Calculated properties

With HSE06, we obtain for the (10-10) surface of wurtzite CdO (P63mc) (12.6 Å film) an IP of 6.14 eV.
Calculations on Hg substituting for Ga in Ti4GaC2S (P-6m2) (1 in 4) with rev-vdW-DF2 yield a mean density of states in a window of roughly ±0.4 eV centred on EF of 0.392 states/eV per atom.
With HSE03, we obtain for the (010) surface plane of tin selenide (Sn2Se3) (No. 62) (6.0 Å film) (remark: doubtful: the cells may differ in a second way, such as a distortion that only some of them made, so their differences needn't come from the stated change) a calculated minimum direct energy gap of 1.891 eV.
Calculations on LaNa2SSbTe3 (No. 6) with r2SCAN yield an average distance d_avg from Te to the 6 nearest atoms of 3.223 Å and an average distance d_avg from S to the 6 nearest atoms of 3.015 Å.
Calculations on the (010) surface of RuAl2 (Fddd) (6.0 Å film) with PBEsol yield an E_vac − EF of 4.79 eV.
Calculations on Au substituting for Al in Cu3Al (Pmmn) (1 in 8) with HSEsol yield a mean density of states in a window of roughly ±0.4 eV centred on EF of 0.244 states/eV per atom.
With r2SCAN, we obtain for As6Cd3Sb2Sn4Zn (No. 1) an average distance d_avg from Zn to the 4 nearest atoms of 2.553 Å.
With PBEsol, we obtain for Sn at the Sb position (next to 2 Al and 2 Ga) in gallium aluminum antimonide (Ga2AlSb3) (No. 36) (1 in 24) a calculated maximum gap around the Fermi energy of 0.290 eV and a calculated E_LUMO − E_HOMO of 0.000 eV.
Calculations on Bi at the S position (site 2 of 3) in GeS3Sn (No. 14) (1 in 24) with LDA yield a net spin magnetisation per cell of 1 Bohr magnetons and a maximum site-projected spin moment of 0.686 Bohr magnetons.
With PET-OMat-S (machine-learned potential), we obtain for the neutral Mo vacancy (site 1 of 2) in tungsten titanium molybdenum sulfide (WTiMo2S8) (No. 25) (24-atom cell, from the pure elements) (remark: doubtful: it includes the strain energy of another functional's geometry) an E_form of 6.45 eV.
With r2SCAN, we obtain for Si at the Ga position (site 3 of 7) in indium gallium phosphide (InGa7P8) (No. 160) (1 in 21) a lattice parameter a of 3.896 Å, a unit-cell parameter c of 76.13 Å, an avg. dopant–NN distance (4 neighbors) of 2.283 Å and a per-atom volume change ΔV/V0 of -0.304 %.
Calculations on Sr substituting for In (site 2 of 2) in ε-InSe (P-6m2) (1 in 16) with r2SCAN+rVV10 yield an energy of substitution of -0.47 eV.
With HSE06, we obtain for cesium cadmium bismuth bromide (CsCdBiBr6) (No. 149) a calculated maximum gap around the Fermi energy of 4.399 eV and a calculated E_LUMO − E_HOMO of 4.399 eV.
With EAM (force field), we obtain for intermetallic Co3AgCu2 (No. 6) a Hill shear modulus of 41.72 GPa, a Hill-averaged Young's modulus of 113.1 GPa, a polycrystalline Poisson's ratio ν (Hill average) of 0.356, a longitudinal acoustic velocity (polycrystalline average) of 4.537 km s⁻¹, a polycrystalline transverse sound velocity of 2.145 km s⁻¹ and a Debye temperature from elastic wave velocities of 309.1 K.
Calculations on Ge8IrNi2PtZr4 (No. 8) with LDA yield a mean density of states in a window of roughly ±0.4 eV centred on EF of 0.412 states/eV per atom.
Calculations on the (111) surface plane of cesium tantalum iodide (Cs2TaI6) (No. 225) (13.1 Å film) with r2SCAN yield a mean density of states in a window of roughly ±0.2 eV centred on EF of 1.157 states/eV per atom.
With PBEsol, we obtain for the neutral Y vacancy (6-fold site) in Se2TeY4 (No. 166) (28-atom cell, from the pure elements) an E_form of 1.39 eV.
With PBEsol+SOC, we obtain for intermetallic Rh2Co3 (No. 166) a mean density of states in a window of roughly ±0.2 eV centred on EF of 1.396 states/eV per atom, a maximum site-projected spin moment of 1.839 Bohr magnetons and a magnitude of the largest atomic orbital magnetic moment of 0.098 Bohr magnetons.
Calculations on the neutral F vacancy (site 6 of 6) in Ag3F12Sb (No. 2) (32-atom cell, from the pure elements) with SevenNet-0+D3(BJ) (machine-learned potential) yield an E_form of 2.66 eV.
Calculations on As at the P position in Fe2GePY (No. 107) (1 in 5) with LDA yield a mean density of states in a window of roughly ±0.4 eV centred on EF of 0.692 states/eV per atom.
Calculations on Te substituting for Br (2-fold site) in InCdBr3 (Pnma) (1 in 24) with LDA (remark: doubtful: it includes the strain energy of another functional's geometry) yield an energy of substitution of 2.23 eV.
With PBEsol, we obtain for neutral antisite Tl on the Cr sublattice in barium thallium chromium oxide (BaTl2Cr2O8) (No. 166) (26-atom cell) (remark: doubtful: the cell isn't fully relaxed) a net spin magnetisation per cell of 0.250 Bohr magnetons and a maximum site-projected spin moment of 0.061 Bohr magnetons.
With HSE06, we obtain for the (010) surface plane of Al2As3B (No. 44) (22.8 Å film) a calculated minimum direct energy gap of 1.500 eV.
With PBEsol, we obtain for intermetallic TiMo6Al (No. 200) a mean density of states in a window of roughly ±0.4 eV centred on EF of 0.664 states/eV per atom.
Calculations on the (100) surface plane of yttrium scandium nitride (YSc2N3) (No. 129) (9.8 Å film) with MS-PBEl yield an IP of 2.89 eV.
Calculations on Al at the Ge position in CdGeO4Sn (No. 26) (1 in 4) with PBEsol yield a lattice parameter a of 3.223 Å, a lattice constant b of 9.631 Å, a unit-cell parameter c of 6.008 Å, an avg. dopant–NN distance (3 neighbors) of 1.825 Å and a per-atom volume change ΔV/V0 of 1.884 %.
With WC, we obtain for intermetallic SrPtGa6 (No. 123) a mean density of states in a window of roughly ±0.4 eV centred on EF of 0.289 states/eV per atom.
With r2SCAN, we obtain for neutral antisite Y on the La sublattice in intermetallic LaYAl2 (No. 225) (32-atom cell) an average nearest-neighbor outward relaxation at the defect site of -0.078 Å and a max. displacement of host atoms of 0.078 Å.
Calculations on Ag at the Cu position in intermetallic ScAuCuGa (No. 216) (1 in 8) with SevenNet-l3i5 (machine-learned potential) yield an energy of substitution of -0.05 eV.
Calculations on neutral antisite Al on the As sublattice (site 3 of 3) in indium aluminum arsenide (InAl5As6) (No. 1) (36-atom cell, from the pure elements) with HSE06 (remark: doubtful: it includes the strain energy of another functional's geometry) yield an E_form of 3.93 eV.
With HSE06, we obtain for Zn at the Pd position in yttrium palladium boride (Y2Pd6B) (No. 225) (1 in 24) a mean density of states in a window of roughly ±0.4 eV centred on EF of 0.335 states/eV per atom.
With PBEsol, we obtain for S substituting for N (next to 1 Hf, 1 Ti and 4 Zr) in Hf2ZrTiN4 (P4mm) (1 in 16) a mean density of states in a window of roughly ±0.4 eV centred on EF of 0.368 states/eV per atom.